DFT results

MnFe3PtNi3 (space group #8), +2.4% shear deformation between [010] and [001] | r²SCAN (remark: not the ground state) | magnetic moment: 1.91 Bohr magnetons per atom
ZnPbSn4N2 (space group #187) | rVV10 | atomic volume: 21.8 A^3/atom
AgPtAu6 (space group #139), biaxially strained by +0.75% in the (110) plane | r²SCAN | calculated band gap: 0.00 eV
AgPt7 (space group R-3m) | SevenNet-l3i5 (machine-learned potential) (remark: without LO-TO splitting) | highest Γ-point phonon frequency: 178 1/cm
Cs4TaV3N8 (space group P-4m2) | r²SCAN | conduction-band effective mass: 0.32 m_0
La2GaAl2Sb (space group #187) | HSE06 | mean density of states in a window of roughly ±0.2 eV centred on EF: 0.179 states/eV per atom
Al2Ti2O7 (space group #227) | r²SCAN | conduction-band effective mass: 0.45 m_0
La2PtAs2 (space group #194) | PBEsol | atomic volume: 24.6 A^3/atom
Mg4Hg2SeTe5 (space group #8) | r²SCAN | hole effective mass mh* harmonically averaged over directions: 0.301 m_0
Au3InSb2 (space group #63), +2% strain along the [100] axis, no transverse cell relaxation | N12 | power reflection coefficient at 589 nm: 77.51 % | optical constant n at 589 nm: 1.776 | extinction coefficient κ (λ = 589 nm): 4.887 | optical constant n at 193 nm: 0.873 | extinction coefficient κ (λ = 193 nm): 1.776
chalcopyrite CuGaS2, ε_[110] = -3%, uniaxial | SCAN0 | calculated Eg^dir: 3.141 eV; vs measured: unstrained CuGaS2 (chalcopyrite, I-42d): band gap 2.4 eV (direct)
Ba2CdO3 (space group #139), at the lattice parameters of Sr2CdO3 | PBEsol | C33: 272.5 GPa | C44: 5.74 GPa | Poisson's ratio (Hill): 0.413
Ti2NbAl9 (space group #12), biaxially strained by +1% in the (001) plane | PBEsol | calculated band gap: 0.00 eV
Cr2OTeCl2 (space group #59), pressurized to 1 GPa | v2-sregTM | calculated band gap: 0.00 eV
Ir3Ge4 (space group #166) | MACE-MPA-0 (machine-learned potential) | lowest zone-centre optic mode frequency (negative when imaginary): 65.05 1/cm
CdGa4Sb4Se (space group #160) | N12-SX | calculated band gap: 0.77 eV